DFT results

Formula, System, Method, Remark, Result
SiCl4(ad) → SiCl3(ad) + Cl(ad) on Co/Si-terminated CoSi(100) precovered with PF3 at 3.4 × 10¹⁴ cm⁻², in-plane cell area 1.17 nm², optB88-vdW//rev-vdW-DF2, the same calculation in rev-vdW-DF2 missed its lab check on clean surfaces' barriers; any barrier to entering the layer is left out; DFT didn't follow the whole path, energy of the transition state relative to the gas-phase reactant -0.35 eV
(CH3)2NNH2* → CH3N(CH2)NH2* + H* on Ir(111) already carrying 7.8 × 10¹⁴ Cl adatoms/cm², in-plane cell area 1.03 nm², rev-vdW-DF2, this method missed its lab check on clean surfaces' barriers; the search may have missed a lower arrangement of the layer; any barrier to entering the layer is left out, energy of the transition state relative to the gas-phase reactant -0.52 eV
the reaction Cu(dmap)2* → Cu(CH3N(CH3)CH2CH(CH2)O)(dmap)* + H* on Al-terminated θ-CuAl2(001) precovered with 2.7 CH3CH(CH2)CH3 per nm², "1.83 nm² cell, dmap: 1-dimethylamino-2-propoxide", RPBE//rev-vdW-DF2, "the surface itself rearranges; the layer rearranges into a higher form than its reference, and a lower one may exist; the search may have missed a lower arrangement of the layer; any barrier to entering the layer is left out", energy of the transition state relative to the gas-phase reactant 1.75 eV
"Me-amd elimination, SiI3N(C(CH3)(NCH3))(CH3)* → Me-amd* + SiI3*, on Ni/Si-terminated NiSi(010) (b < a < c axis convention)", "Me-amd: N,N'-dimethylacetamidinate", r2SCAN+rVV10//rev-vdW-DF2, "the same calculation in rev-vdW-DF2 missed its lab check; the path may rise further; only an estimate, as no saddle converged; further bonds break past the saddle", energy of the transition state relative to the gas-phase reactant -1.78 eV
dissociation of adsorbed CO into C and O adatoms on Mo(110) with 6.2 preadsorbed I atoms per nm², in-plane cell area 1.12 nm², r2SCAN+rVV10//rev-vdW-DF2, "the same calculation in rev-vdW-DF2 missed its lab check on clean surfaces' barriers; the barrier may be too high, as the path starts above the reactants' lowest state; any barrier to entering the layer is left out", energy of the transition state relative to the gas-phase reactant -0.61 eV
conversion of adsorbed NH3 to adsorbed NH2 plus adsorbed hydrogen on Rh(111) covered beforehand by 1.3 hfac per nm², "1.57 nm² cell, hfac: hexafluoroacetylacetonate", rev-vdW-DF2, this method missed its lab check on clean surfaces' barriers; any barrier to entering the layer is left out, energy of the transition state relative to the gas-phase reactant 0.08 eV
the reaction Mo((CH3)3CN)2(N(CH3)2)2* → Mo(CH3C(CH2)(CH3)N)((CH3)3CN)(N(CH3)2)2* + H* on Si-terminated tetragonal MoSi2(112) precovered with 4.8 Cl per nm², 1.65 nm² cell, RPBE//rev-vdW-DF2, "the surface itself rearranges; the layer rearranges into a higher form than its reference, and a lower one may exist", energy of the transition state relative to the gas-phase reactant 5.13 eV
reaction Ru(cymene)(chd)* → Ru(cyclo[C(CH(CH2)(CH3))CHCHC(CH3)CHCH])(chd)* + H* on Ru(10-15) precovered with 0.6 cymene per nm², "1.69 nm² cell, chd: 1,3-cyclohexadiene, cymene: p-cymene", rev-vdW-DF2, this method missed its lab check on clean surfaces' barriers; the search may have missed a lower arrangement of the layer, "energy of the transition state relative to the gas-phase reactant -4.52 eV; energy of the transition state less that on the clean surface, both relative to the gas 0.45 eV"
reaction Ni(Me-amd)2* → Ni(CH3NC(CH3)NCH2)(Me-amd)* + H* on Al/Ni-terminated NiAl(110) precovered with 12.2 Al per nm², "1.64 nm² cell, Me-amd: N,N'-dimethylacetamidinate", rev-vdW-DF2, this method missed its lab check on clean surfaces' barriers; the surface itself rearranges, energy of the transition state relative to the gas-phase reactant -3.06 eV
the reaction Ti(C6H6)2* → Ti(C6H6)* + C6H6* on Si-terminated C54-TiSi2(111) precovered with 13.2 H per nm², 1.82 nm² cell, rev-vdW-DF2, this method missed its lab check on clean surfaces' barriers; the layer has a lower arrangement that the search missed; the surface itself rearranges; counts from the reactant's rearranged layer; the search may have missed a lower arrangement of the layer; may include a further rebuilding of the surface; any barrier to entering the layer is left out; DFT didn't follow the whole path; the saddle is mainly another motion than the bond's breaking, energy of the transition state relative to the gas-phase reactant -0.12 eV
the reaction HBr* → Br* + H* on Al-terminated Al3Ti(110) precovered with 8.6 Br per nm², 1.4 nm² cell, r2SCAN+rVV10//rev-vdW-DF2, the same calculation in rev-vdW-DF2 missed its lab check on clean surfaces' barriers; the layer has a lower arrangement that the search missed; the surface itself rearranges; counts from the reactant's rearranged layer; may include a further rebuilding of the surface, "energy of the transition state relative to the gas-phase reactant 0.68 eV; energy of the transition state less that on the clean surface, both relative to the gas 0.87 eV"
Cl loss from SiCl3N(C(CH3)(NCH3))(CH3)* to give SiCl2N(C(CH3)(NCH3))(CH3)* + Cl* on the Co/Si-terminated (110) facet of CoSi2, -, r2SCAN+rVV10//rev-vdW-DF2, the same calculation in rev-vdW-DF2 missed its lab check; the saddle is mainly another motion than the bond's breaking, energy of the transition state relative to the gas-phase reactant -0.57 eV
reaction SiH3N(CH3)2* → SiH2N(CH3)2* + H* on Si-terminated PtSi(011) (axes b < a < c) precovered with 3.8 CH2CHCH2 per nm², in-plane cell area 1.58 nm², optB88-vdW//rev-vdW-DF2, the same calculation in rev-vdW-DF2 missed its lab check on clean surfaces' barriers; any barrier to entering the layer is left out, energy of the transition state relative to the gas-phase reactant -0.18 eV
surface reaction SiCl2F2(a) → SiCl2F(a) + F(a) on the Si termination of HfSi(210) (unit cell axes b < c < a), -, RPBE//rev-vdW-DF2, DFT didn't follow the whole path, energy of the transition state relative to the gas-phase reactant 0.60 eV
RuCl2(CO)3* → RuCl(CO)3* + Cl* on Al-terminated RuAl(100) with 14.9 Al/nm² preadsorbed, in-plane cell area 1.07 nm², optB88-vdW//rev-vdW-DF2, "the same calculation in rev-vdW-DF2 missed its lab check on clean surfaces' barriers; the layer is metastable; a lower path, on which other bonds change too, may exist", energy of the transition state relative to the gas-phase reactant -3.92 eV
reaction WO2Cl2* → WO2Cl* + Cl* on Si-terminated tetragonal WSi2(112) precovered with 4.8 CH3 per nm², in-plane cell area 1.24 nm², rev-vdW-DF2, "this method missed its lab check on clean surfaces' barriers; the barrier may be far too high, as the path may not begin at the reactant's lowest pose; the saddle has no imaginary mode on a rigid slab; the surface itself rearranges; the layer rearranges into a higher form than its reference, and a lower one may exist", "energy of the transition state relative to the gas-phase reactant 0.06 eV; energy of the transition state less that on the clean surface, both relative to the gas 2.24 eV"
"CH3CH(CH2)CH3 ligand loss, Al(CH3CH(CH2)CH3)2(C5H5)(ads) → Al(CH3CH(CH2)CH3)(C5H5)(ads) + CH3CH(CH2)CH3(ads), on the Al-terminated Ni2Al3(10-11) surface", -, rev-vdW-DF2, this method missed its lab check, energy of the transition state relative to the gas-phase reactant -1.64 eV
reaction Ni(CH2CHCH2)2* → Ni(CH2CHCH2)* + CH2CHCH2* on Ni-terminated δ-Ni2Si(100) (axes b < a < c) precovered with 2.9 N(CH3)2 per nm², in-plane cell area 1.05 nm², RPBE//rev-vdW-DF2, "the layer rearranges into a higher form than its reference, and a lower one may exist; DFT didn't follow the whole path", energy of the transition state relative to the gas-phase reactant 1.07 eV
SiH2Cl2* → SiH2Cl* + Cl* on the Si-terminated NbSi2(10-12) surface with 7.8 CH3/nm² preadsorbed, in-plane cell area 1.53 nm², optB88-vdW//rev-vdW-DF2, "the same calculation in rev-vdW-DF2 missed its lab check on clean surfaces' barriers; the surface itself rearranges; the layer rearranges into a higher form than its reference, and a lower one may exist; may include a further rebuilding of the surface; any barrier to entering the layer is left out", energy of the transition state relative to the gas-phase reactant 0.71 eV